formula; symmetry; method; result
Tl₉ThTe₆ (thallium thorium telluride); I4/m; r2SCAN+rVV10; "dNN(Th–Te) 3.13 angstrom; dNN(Tl–Te) 3.24 angstrom"
NaLiMgGe (sodium lithium magnesium germanide); F4̄3m; r²SCAN; "dNN(Li–Ge) 2.88 angstrom; dNN(Na–Li) 2.88 angstrom; dNN(Na–Mg) 2.88 angstrom"
Y₄P₂Se; R3̄m; r2SCAN+rVV10; "dNN(Y–P) 2.76 angstrom; dNN(Y–Se) 2.93 angstrom"
C₁₂H₁₂BrNO₅; P2₁; r2SCAN+rVV10; "dNN(H–O) 0.97 angstrom; dNN(C–H) 1.08 angstrom; dNN(C–O) 1.21 angstrom; dNN(O–N) 1.23 angstrom; dNN(C–C) 1.35 angstrom; dNN(C–Br) 1.90 angstrom"
EuYF₅ (europium yttrium fluoride); C2/c; r²SCAN; "dNN(Y–F) 2.24 angstrom; dNN(Eu–F) 2.54 angstrom"
LuFe₂Si₂ (lutetium iron silicide); I4/mmm; r²SCAN; "dNN(Si–Si) 2.34 angstrom; dNN(Fe–Si) 2.38 angstrom; dNN(Lu–Si) 2.92 angstrom"
A15 Mo₃Ir; -; r²SCAN; "dNN(Mo–Mo) 2.48 angstrom; dNN(Mo–Ir) 2.78 angstrom"
C14H8ClCrHgNO3; P21; r2SCAN+rVV10; dNN(Hg–Cl) 2.33 angstrom
C2H6ClNO4S2; P21/c; r2SCAN+rVV10; "dNN(C–H) 1.09 angstrom; dNN(O–S) 1.43 angstrom; dNN(N–S) 1.71 angstrom; dNN(N–Cl) 1.72 angstrom"
CdPaTaO₆ (cadmium protactinium tantalum oxide); P3̄1c; r²SCAN; "dNN(Ta–O) 1.99 angstrom; dNN(Pa–O) 2.18 angstrom; dNN(Cd–O) 2.37 angstrom"
intermetallic MgPd; P4/mmm; r²SCAN; dNN(Mg–Pd) 2.73 angstrom
Ca₂GaBiAs (calcium gallium bismuth arsenide); P2₁/m; r2SCAN+rVV10; "dNN(Ga–As) 2.39 angstrom; dNN(Ga–Bi) 2.75 angstrom; dNN(Ca–As) 2.86 angstrom"